Calculated properties

Q: What does HSE06 on r²SCAN geometries give for an In atom (bonded to 6 O; 3.50 Å from the defect) at an O vacancy (charge 0; the missing O was bonded to 4 In; nearest metals In at 1.9 Å, In at 2.3 Å, In at 2.5 Å, In at 2.7 Å and Zn at 3.1 Å) in indium zinc oxide (amorphous, 5 In per 1 Zn) (remark: such values missed their lab check, which had only other elements; a learned potential made the glass; it may ionize in a larger cell)?
A: The ¹¹⁵In nuclear quadrupole coupling constant (C_Q) is -98 MHz.

Q: What does DFT (r2SCAN) give for a hydrogen interstitial neighboring a selenium vacancy in ZnSe (charge -1, C2v symmetry, local vibrational mode: the highest of 3, an asymmetric Zn-H-Zn stretch) (remark: the cell may be too small; rough, as the stretch pulls hard on its neighbours)?
A: The ω_harm is 1398 1/cm, the ω_harm (64-site cell, 1 k-point) is 1406 1/cm and the ω_harm (defect H → D) is 992 1/cm.

Q: What does RPBE//r²SCAN+rVV10 give for the ligand transfer F* + SnCl4 → Cl* + SnFCl3, which hands Cl to a top Sc atom (originally bonded to 5 F) on fivefold-coordinated site on ScF₃(100) (1.62 nm² surface cell) (remark: not checked against measurements)?
A: The binding energy of the reactant on the surface before reaction (negative if bound) is 0.23 eV and the reaction energy at infinite separation of both reactants and products is 0.63 eV.

Task: estimate the HSE06 on r²SCAN geometries result for a Zn atom (bonded to 4 O; 3.73 Å from the defect) at an O vacancy (charge 0; the missing O was bonded to 2 In and 2 Zn; nearest metals In at 1.8 Å, In at 1.9 Å, Zn at 2.0 Å, Zn at 2.6 Å and Ga at 3.7 Å) in amorphous In-Ga-Zn oxide (In:Ga:Zn = 5:1:6) (remark: such values missed their lab check; a learned potential made the glass).
Answer: ⁶⁷Zn quadrupole coupling constant (C_Q) 18.3 MHz

Q: What does ωB97M-V/SMD//B3LYP-D4 give for the aqueous cleavage of the Ge-Ge bond of Ge(OGeH3)2(GeH3)-GeH3 (a cluster model of germanium under its native oxide) by HF2⁻ (3 further explicit waters, etchant at 1 mol/L, direct path with no adduct) (remark: this method missed its lab check)?
A: The Gibbs free energy of the reactant complex relative to the separated reactants at 25 °C is 23.4 kJ mol⁻¹, the Gibbs energy of I1 relative to the free reactants, bond broken and a new group on the center, at 25 °C is 102.6 kJ mol⁻¹, the ΔG‡ of TS2 (Ge–F bond making with H transfer, 25 °C) measured from the separated reactants is 114.9 kJ mol⁻¹, the ΔG of the second intermediate vs. separated reactants (bond broken, new group bound to the center, 25 °C) is 108.5 kJ mol⁻¹ and the relative Gibbs energy of the post-reaction complex (25 °C, separated reactants as zero) is -10.2 kJ mol⁻¹.

Task: estimate the hybrid DFT (HSE06) result for Ta on Hf's site in HfZrO4 [Pc] (polar orthorhombic phase, Hf and Zr in alternate (001) planes, charge -2, spin 1/2, about C1 symmetry, nucleus: O with 1 Hf at 2.06 Å, 2 Zr at 2.07 to 2.51 Å and 1 Ta at 2.10 Å, 2.1 Å from the atom with the most spin) (remark: this charge is never the stable one).
Answer: oxygen-17 hyperfine interaction tensor eigenvalue closest to zero 3.48 MHz, intermediate-magnitude principal value of the ¹⁷O hyperfine tensor 5.77 MHz, oxygen-17 hyperfine interaction tensor eigenvalue farthest from zero -8.99 MHz and core-polarization contribution to the ¹⁷O isotropic hyperfine coupling constant 2.02 MHz

Q: What does PBEsol on rescaled r²SCAN geometries give for one additional Cl atom incorporated in an amorphous Ta₄N matrix (average over simulation cells, zero-point energy not included) (remark: not checked against measurements; for H in metallic glasses such barriers are mostly above the measured ones; a learned potential made the glass)?
A: The Ea,perm (per atom, vs. Cl₂ gas) is 2.15 eV.

Q: What does rev-vdW-DF2 give for CHCCHCCHC adsorbed on the Rh (100) facet (remark: this method missed its lab check)?
A: The formation energy with CH₄(g) and H₂(g) as reference states is 5.54 eV.

Q: What does HSE06 (relaxed in HSE06) give for interstitial F in amorphous Ga-Zn oxide (Ga:Zn = 2:1) (at a site where it rests at charge -1 as a fluoride ion, with F bonded to Ga at 1.92 Å, Zn at 2.09 Å, Fermi level at the conduction band minimum, against ½F2) (remark: a learned potential made the glass; not checked against measurements; one site in one model)?
A: The ΔEf (charge -1) is -3.76 eV.

Task: estimate the hybrid DFT (HSE06) result for a hydrogen interstitial neighboring lithium replacing gallium in monoclinic Ga₂O₃ (charge 0, spin 1/2, on the Ga site with 4 O at a mean 1.84 Å, about C1 symmetry, nucleus: Ga with 4 O at 1.82 to 1.89 Å, 1.89 Å from the atom with the most spin) (remark: the sign means little, as η is near 1).
Answer: nuclear quadrupole coupling constant (NQCC) of gallium-69 -23.1 MHz and EFG asymmetry (Vxx − Vyy)/Vzz 0.98

Task: estimate the r²SCAN ΔSCF on r²SCAN+rVV10 geometries result for a Si atom (in Cl2HSi; bonded to H and 2 Cl, and to O of the surface) of reacted SiH2Cl2 (split into Cl2H2OSi (with OH from the slab, with no bond to the surface) and H (on Ge)) on OH/H-terminated Ge(100)-(2×1) (one of each per dimer, all OH on the same side of the dimer row) (adsorbed at an areal density of 0.78/nm²) (remark: not checked against measurements; other products may be lower).
Answer: Si 2p3/2 XPS chemical shift vs. Si bonded to 2 H and 2 Cl in SiH₂Cl₂ vapor -1.17 eV, Si 2p3/2 core-level shift in the initial-state approximation, referenced to Si with 2 H and 2 Cl bonded neighbours in gaseous SiH₂Cl₂ 0.05 eV and Si 2p3/2 final-state shift with respect to Si bonded to 2 H and 2 Cl in the free SiH₂Cl₂ molecule -1.22 eV

Q: What does r²SCAN+rVV10 on r²SCAN geometries give for cleavage through a sheet of Cd on Cu sites in the (100) plane of cubic Cu [Fm3̄m, #225] (cadmium sheet concentration 3.92/nm², equivalent to 1 in every 4 primitive planar cells, neutral supercell, split at an interlayer distance of 1.79 Å) (remark: not checked against measurements)?
A: The change in unrelaxed cleavage energy per Cd atom with respect to the pristine crystal is -0.76 eV, the maximum traction under rigid separation (estimated at the r2SCAN peak-traction opening) is 22.1 GPa and the relative change in maximum cleavage stress with respect to the pristine crystal, estimated at the separation where the r²SCAN traction peaks is -12.5 %.

Q: What does rev-vdW-DF2 give for the band of the C-O stretch of CO bonded to Ni and Ru (2 modes per cell) at the reacting site after the step Ni(CO)4 → Ni(CO)3* + CO* on bare Ru(0001) (1.0 nm² cell) (remark: such values missed their lab check in r2SCAN+rVV10; the product may have lower forms)?
A: The harmonic vibrational frequency (intensity-weighted average) is 1858 1/cm.

Q: What does transition-state theory with Eckart tunneling on PW6B95-D3(BJ)//ωB97X-D3(BJ) (ωB97X-V for some structures) give for the gas-phase ligand exchange Ni(acac)2 + HCOOH → Ni(HCOO)(acac) + acacH (Hacac: acetylacetone (enol), acac: acetylacetonate) (remark: the same calculation in ωB97M-V missed its lab check on rates; a ground state's spin is unsure; overstated, as the saddle lies below the reactants; another path may be far faster)?
A: The base-10 logarithm of the limiting high-pressure rate constant k∞ in cm³ molecule⁻¹ s⁻¹ at 100 °C is -16.4, the base-10 logarithm of the limiting high-pressure rate constant k∞ in cm³ molecule⁻¹ s⁻¹ at 200 °C is -16.1, the base-10 logarithm of the limiting high-pressure rate constant k∞ in cm³ molecule⁻¹ s⁻¹ at 300 °C is -15.9 and the base-10 logarithm of the limiting high-pressure rate constant k∞ in cm³ molecule⁻¹ s⁻¹ at 400 °C is -15.7.

Q: What does DFT-LDA give for Pca2₁ Hf₀.₅Zr₀.₅O₂ with 6.25% Ca on cation sites, compensated by vacancies on 3.12% of O sites (Hf₁₅Zr₁₅Ca₂O₆₂ SQS (one configuration), (111) film strained biaxially by 0%, collective polarization reversal, anions crossing the cation planes, Pbcm-mediated) (remark: the same calculation in r2SCAN+rVV10 missed its lab check; real films switch at far lower fields)?
A: The Ec (intrinsic, max. path slope, forward) is 19.6 MV/cm and the homogeneous-switching coercive field from the path's steepest slope, backward is 18.8 MV/cm.

Q: What does LAK on r²SCAN geometries give for an O atom (neighbours In at 2.08 Å (which has 4 O), In at 2.09 Å (5 O), In at 2.10 Å (6 O); 3.45 Å from the defect) at an O vacancy holding one H (charge 0; as H on metal; the missing O was bonded to 2 In and 2 Zn; nearest metals Zn at 2.0 Å, In at 2.1 Å, In at 2.1 Å, Zn at 3.2 Å and Zn at 3.5 Å) in amorphous InGaZnO_x (In/Ga/Zn molar ratio 5/1/3) (remark: not checked against measurements; a learned potential made the glass; it may ionize in a larger cell; this form is never the stable one in HSE06)?
A: The ¹⁷O isotropic hyperfine coupling constant is -49.7 MHz, the oxygen-17 principal hyperfine parameter A of smallest magnitude is -41.0 MHz, the ¹⁷O hyperfine principal value (intermediate in magnitude) is -41.2 MHz and the oxygen-17 principal hyperfine parameter A of largest magnitude is -66.8 MHz.

Task: estimate the PBEsol on rescaled r²SCAN geometries result for a chlorine interstitial in hexagonal Ti₅Si₃ [P6₃/mcm, #193] (lowest-energy site, Cl coordinated by 6 Ti, Cl from HCl with H₂ released) (remark: not checked against measurements).
Answer: energy of solution ΔE_sol (ZPE not included) -1.05 eV and energy of solution corrected for zero-point vibrations using r2SCAN frequencies -1.04 eV

Task: estimate the r²SCAN on r²SCAN+rVV10 geometries result for an N atom (in C6H18N3Zr; bonded to 2 C and Zr) of the adsorbed product of the step Zr(NMe2)4 → Zr(NMe2)3* + NMe2* on pristine (101̄0)-oriented slab of wurtzite-phase ZnO (adsorbed at an areal density of 0.75/nm²) (remark: the product may have lower forms).
Answer: Bader effective charge of nitrogen in the ground state -1.30 e, Bader atomic charge q(N) in the core-hole final state, hole charge counted -1.21 e and core-hole-induced increase in the adsorbate's Bader electron count (overestimates CT) 0.26

Q: What does optB86b-vdW on r²SCAN geometries give for chromium diffusion by exchange with a vacancy in cubic ScAl [Pm3̄m, #221] (at a Sc lattice site with a paired Sc vacancy, rich limits bounded by the pure elements or by spontaneously forming vacancies, no competing compounds included) (remark: the same calculation in r2SCAN missed its lab check; the whole cell distorts, so it may depend on the cell's size; an upper bound; diffusion in real samples may be far faster)?
A: The Sc-rich activation energy for diffusion via equilibrium vacancies is 2.59 eV and the Al-rich activation energy for diffusion via equilibrium vacancies is 1.64 eV.

Q: What does r²SCAN on HSE06 geometries give for tin replacing hafnium neighboring lutetium replacing hafnium in baddeleyite-type HfO₂ (charge +1, spin 1, about C1 symmetry, nucleus: O with 3 Hf at 2.03 to 2.16 Å, 2.79 Å from the atom with the most spin)?
A: The ¹⁷O nuclear quadrupole coupling e²Qq/h is -1.28 MHz and the atomic spin population (Voronoi partitioning) is 0.065 electrons.

Task: estimate the DFT (r2SCAN) result for RhAl [Pm-3m] (in tension along [110], other stresses relaxed) (remark: past the first instability in r2SCAN).
Answer: transverse strain ε⊥ orthogonal to [001] and the load under an applied tensile strain of 10% -2.1 %, transverse strain ε⊥ orthogonal to [001] and the load under an applied tensile strain of 12.5% -2.6 %, transverse strain ε⊥ orthogonal to [001] and the load under an applied tensile strain of 15% -3.0 %, transverse strain ε⊥ orthogonal to [001] and the load under an applied tensile strain of 17.5% -3.5 %, transverse strain ε⊥ orthogonal to [001] and the load under an applied tensile strain of 20% -4.0 % and transverse strain ε⊥ orthogonal to [001] and the load under an applied tensile strain of 22.5% -4.5 %

Q: What does PBE0-D3(BJ)/SMD//B3LYP-D4 with no outer waters give for the aqueous conversion of [Sr(SO4)(OH)(H2O)5]⁻ (capped trigonal prismatic, singlet, ligand bound by 1 sulfuryl O) to [Sr(SO4)(OH)(H2O)4]⁻ (capped trigonal prismatic, singlet, ligand bound by 2 sulfuryl O) (balanced by liquid water; ligand, in any protonation state: sulfate) (remark: not checked against measurements)?
A: The standard free energy change ΔG° at 25 °C is -2.3 kJ mol⁻¹.

Q: What does DFT (r2SCAN) give for interstitial C at the Σ5 (310)[001] symmetric tilt grain boundary in bcc Mo (one C atom per 0.31 nm² of GB area, tension normal to the GB at 0 K, lateral lattice parameters fixed, 52-site bicrystal, minimum width 5.2 Å, GB spacing 13 Å, strain relative to the length of the clean bicrystal)?
A: The length of the Mo–Mo bond that lengthens most under the load, at 0% strain is 2.79 angstrom and the largest void radius at 0% strain (measured to the nearest nucleus) is 2.3 angstrom.

Q: What does r²SCAN molecular dynamics give for one impact of a neutral 15 eV Ar atom on bare amorphous Al₂O₃ (perpendicular incidence, impact site 0.1 Å from the centre of the largest hollow among the top atoms, path missing O (1.6 Å below the top) by 0.60 Å and Al (1.7 Å below the top) by 1.78 Å, slab temperature 0 K, depth origin at the host's highest atom, increasing downward) (remark: one trajectory, not a mean; a learned potential made the glass)?
A: The projectile depth position (t = 110.6 fs) is 0.39 angstrom, the projectile depth position (t = 131.6 fs) is -0.25 angstrom, the projectile depth position (t = 149.6 fs) is -0.86 angstrom, the projectile depth position (t = 167.6 fs) is -1.49 angstrom and the projectile depth position (t = 185.6 fs) is -2.12 angstrom.